Within PET-OMat-S (machine-learned potential), Co<sub>4</sub>Rh<sub>3</sub>Ru<sub>5</sub>Mo<sub>4</sub> [Fmm2, no. 42] is found to have a formation energy per atom of -0.04 eV/atom.

W<sub>5</sub>Ti<sub>2</sub>C<sub>3</sub>N<sub>4</sub> [P3m1, no. 156] was studied in GAM (remark: doubtful: it includes the strain energy of another functional's geometry), where its formation energy per atom equals 0.15 eV/atom.

The (10-10) surface of TaMoAs2 [P-3m1] (11.5 Å film) was studied in HISS+SOC, where its calculated band gap equals 0.00 eV.

Within rVV10, a 2D slab of W<sub>5</sub>S<sub>7</sub>Se<sub>3</sub> [Cm, no. 8] (1-layer) (remark: doubtful) is found to have an EA of 3.84 eV.

Within GGA-PBEsol, Ti<sub>5</sub>Zr<sub>2</sub>N<sub>7</sub> [I4/mmm, no. 139] is found to have a density of electronic states g(E) within roughly 0.4 eV on either side of the Fermi level of 0.393 states/eV per atom.

The neutral Mg self-interstitial in MoMg<sub>3</sub>O<sub>6</sub> [R-3, no. 148] (40-atom supercell) was studied in mBEEF, where its total magnetic moment per cell equals 2 μ_B and its largest local magnetic moment (spin contribution) equals 0.814 μ_B.

The (100) surface of Ca<sub>5</sub>Sr<sub>4</sub>Ba<sub>4</sub> [I4/m, no. 87] (thickness t = 14.8 Å) was studied in r²SCAN, where its ⟨d<sub>NN</sub>⟩ equals 4.027 Å, its separation of the film's two opposite outermost atomic planes equals 14.55 Å and its smallest interatomic separation equals 3.745 Å.

An Ag substitutional on Rh in RhTaSi [Pnma, no. 62] (dopant: Ag, 25%) was studied in r²SCAN, where its a-axis lattice constant equals 6.418 Å, its unit-cell parameter b equals 3.750 Å, its unit cell dimension c equals 7.390 Å, its mean dopant-site bond length (CN = 4) equals 2.493 Å and its ΔV/V (per-atom volumes) equals 2.079 %.

The (10-11) surface of Ti<sub>2</sub>Se<sub>3</sub> [R-3c, no. 167] (thickness t = 10.3 Å) was studied in r2SCAN+SOC, where its ionization potential equals 5.09 eV.

Within r²SCAN, a neutral N vacancy (next to 6 Hf) in ScIn2Hf4N7 [C2/m] (28-atom cell) is found to have a mean outward NN displacement Δr around the defect of 0.050 Å and a displacement d<sub>max</sub> of the most displaced host atom of 0.104 Å.

Within optB88-vdW, the (11-20) surface of Ag<sub>2</sub>Ba [P6/mmm, no. 191] (thickness t = 7.2 Å) is found to have a work function Φ of 3.24 eV.

Within GGA-PBEsol, a neutral Li interstitial in Ba3InS4Cl [I4/mcm] (36-atom cell, from the pure elements) is found to have an energy of formation of 0.62 eV.

The (001) surface of NiZrSi [P4/nmm, no. 129] (thickness t = 19.0 Å) was studied in HSE, where its calculated band gap equals 0.00 eV.

Within rVV10, VPtSe3Te [Pm] is found to have a formation energy per atom of -0.42 eV/atom.

A Nb substitutional on Ti (site 2 of 2) in Al<sub>3</sub>Ti [I4/mmm, no. 139] (dopant: Nb, 25%) was studied in optPBE-vdW, where its density of electronic states g(E) within roughly 0.4 eV on either side of the Fermi level equals 0.333 states/eV per atom.

The (11-20) surface of Sn<sub>6</sub>InCu<sub>3</sub>Au<sub>2</sub> [R-3, no. 148] (thickness t = 11.2 Å) was studied in HSE, where its work function Φ equals 4.26 eV.

Within r²SCAN, a (110) film of HfTiNbSn (about 12 Å thick, with In for the outermost Sn) is found to have a work function Φ of 4.48 eV.

Within r²SCAN, the (11-20) surface of PdIr<sub>2</sub>Fe [R-3m, no. 166] (thickness t = 6.7 Å) is found to have a total magnetic moment per atom of 0.90 μB/atom.

Within HSE, Ag substituting for Cu in LaNi4Cu [F-43m] (1 in 4) is found to have a density of electronic states g(E) within roughly 0.4 eV on either side of the Fermi level of 0.571 states/eV per atom.

Within SevenNet-0 (machine-learned potential), ZnNi<sub>12</sub>Sb<sub>3</sub> [P4/mmm, no. 123] is found to have a G<sub>H</sub> of 49.23 GPa, an E<sub>VRH</sub> of 135.5 GPa, a single-crystal elastic constant C11 of 236.3 GPa, a single-crystal elastic constant C12 of 152.7 GPa, a single-crystal elastic constant C13 of 158.4 GPa and a single-crystal elastic constant C33 of 234.3 GPa.

Within PBEsol+DMFT, CoRh<sub>2</sub>W [Amm2, no. 38] is found to have a largest long-lived d-shell local moment in the paramagnetic state of 0.358 μ_B and a largest unscreened (instantaneous) d-shell local moment of 1.515 μ_B.

Sn<sub>5</sub>Ga<sub>2</sub>Ti<sub>4</sub>Ge [Cm, no. 8] was studied in r²SCAN, where its mean atomic volume equals 19.1 Å³/atom.

Within HSE, a Ti substitutional on Nb (site 3 of 6) in Nb<sub>3</sub>S<sub>5</sub> [P1, no. 1] (substitution level 1/12) is found to have an energy of substitution of -0.05 eV.

Within GGA-PBEsol, Co<sub>2</sub>La<sub>2</sub>GeSi [P4mm, no. 99] is found to have a single-crystal elastic constant C13 of 42.85 GPa, a single-crystal elastic constant C33 of 67.94 GPa, a single-crystal elastic constant C44 of 23.05 GPa, a largest local magnetic moment (spin contribution) of 0.364 μ_B, a Poisson's ratio (Voigt–Reuss–Hill average) of 0.277 and a longitudinal wave speed c<sub>L</sub> in a polycrystal of 3.875 km s⁻¹.